Calculated properties

| formula | symmetry | system | functional | remark | result | experiment |
|---|---|---|---|---|---|---|
| BaSrPBr | R3m, rhombohedral | - | PBEsol | - | elastic stiffness coefficient c33 43.94 GPa; elastic stiffness coefficient c44 18.82 GPa; Voigt-Reuss-Hill Poisson ratio ν_VRH 0.259; longitudinal sound speed in the polycrystalline material 3.641 km/s; polycrystalline transverse sound velocity 2.076 km/s; θ_D from elastic constants 213.2 K | - |
| Kr | Im-3m, cubic | - | r2SCAN+rVV10 | - | energy relative to fcc 7.67 meV atom⁻¹ | - |
| MnCo2Ge | Fm-3m | -1.6% biaxial strain in the (001) plane | TASK | - | net magnetic moment μ 1.3 μB per atom | unstrained MnCo2Ge (Fm-3m): saturation moment per atom = 1.27 μB (low temperature compared to Tc, SQUID magnetometry) |
| HfZrIr2Co2Tl2 | P-4m2, tetragonal | - | PBEsol | - | elastic stiffness coefficient c13 164.6 GPa; elastic stiffness coefficient c33 224.8 GPa; elastic stiffness coefficient c44 87.33 GPa; highest spin magnetic moment among all atomic sites 1.008 μB; Voigt-Reuss-Hill Poisson ratio ν_VRH 0.360; longitudinal sound speed in the polycrystalline material 4.177 km/s | - |
| InGaPSb | P2221, orthorhombic | using the InAlPSb cell parameters | optPBE-vdW | - | G_VRH 27.36 GPa; VRH Young's modulus 69.50 GPa; Voigt-Reuss-Hill Poisson ratio ν_VRH 0.270; longitudinal sound speed in the polycrystalline material 4.186 km/s; polycrystalline transverse sound velocity 2.349 km/s; θ_D from elastic constants 255.6 K | - |
| Ca2Fe2Ge2N | C2/m, monoclinic | - | PBEsol | - | unit-cell parameter a 10.64 angstrom; lattice constant b 3.928 angstrom; length of lattice vector c 6.871 angstrom; ρ 5.223 g/cm³; mean distance to the closest neighbouring atom 2.139 angstrom; angle between the a and c axes of the conventional cell 129.0 degrees | - |
| Ti3AlC2 | P63/mmc | +1.5% shear strain between [1-100] and [0001] | PBEsol | - | N(E) within ~0.4 eV of E_F 0.323 states/eV per atom; E(ε) − E(0) 1.092 meV atom⁻¹; σ_shear 1.892 GPa | - |
| Co3Al2 | R-3m, rhombohedral | uniaxial strain ε = -0.8% along [0001] | r2SCAN | - | unit-cell parameter a 4.945 angstrom; length of lattice vector c 18.03 angstrom; ρ 6.021 g/cm³; mean distance to the closest neighbouring atom 2.452 angstrom; distance from aluminum to the closest atom in its first coordination shell 2.445 angstrom; distance from Al to its farthest first-shell neighbor 2.599 angstrom | - |
| Ba2ZrO2Se2 | I4/mmm | - | HSE06 | - | ρ 5.893 g/cm³; mean distance to the closest neighbouring atom 2.574 angstrom; unit-cell parameter a 4.369 angstrom; length of lattice vector c 16.41 angstrom; mean distance d_avg of the 9 nearest atoms from the Ba site 3.121 angstrom | - |
| In2Ga3P4Sb | Cm, monoclinic | +2.4% strain along the [010] axis, no transverse cell relaxation | HSE06 | - | calculated electronic band gap 1.4 eV | - |
| C12H4F4Cl2Se2 | P-1, triclinic | uniaxial strain ε = -0.5% along [010] | HSE06+D3 | - | calculated minimum direct band gap 2.651 eV; E(ε) − E(0) 0.075 meV atom⁻¹; stress along the uniaxial loading direction (positive for tension) -0.270 GPa | - |
| Ca3SeTe2 | P-3m1, trigonal | using the Ca3STe2 cell parameters | HSE06 | - | effective mass of electrons 0.34 m_0 | - |
| LaCuSbS | R-3m | - | MACE-MPA-0 (machine-learned potential) | without LO-TO splitting | ω_max(Γ) 241 cm^-1 | - |
| ZrSn5Ga2O2 | Amm2, orthorhombic | - | PBEsol | doubtful | N(E) within ~0.2 eV of E_F 0.321 states/eV per atom | - |
| SrCF | C2/m, monoclinic | - | LDA | - | θ_D from elastic constants 341.4 K | - |
| SiI3F | Pnma, orthorhombic | at 4.5 GPa | rVV10 | - | volume per atom 29 Å^3/atom | - |
| Ti2GeN | R-3m, rhombohedral | - | HSE06 | - | N(E) within ~0.2 eV of E_F 0.455 states/eV per atom; ⟨v_F⟩ 5.400 10⁵ m/s | - |
| Cu3TaS3Te | R3m | +1% uniaxial strain along [1-100] | rev-vdW-DF2 | - | m_h* (harmonic average over directions) 0.644 m_0 | - |
| Cu2SiSe4 | I-42m, tetragonal | - | SOGGA | - | E_f -0.2 eV per atom | - |
| C6H6IAs | P21/m, monoclinic | - | r2SCAN-L | doubtful | m_h* (harmonic average over directions) 3.179 m_0 | - |
| Ni5SnSb | P4/mmm, tetragonal | - | r2SCAN | - | volume per atom 14 Å^3/atom | - |
| PtV2S6 | C2/m, monoclinic | uniaxial strain ε = +2% along [010] | SOGGA11 | - | N(E) within ~0.2 eV of E_F 0.196 states/eV per atom | - |
| Ge4Si3C | R3m, rhombohedral | biaxially strained by -3% in the (11-20) plane | GFN1-xTB (tight binding) | - | calculated electronic band gap 0.0 eV | - |
| Sc2AsSe | Pmmn, orthorhombic | - | r2SCAN | - | θ_D from elastic constants 414.6 K | - |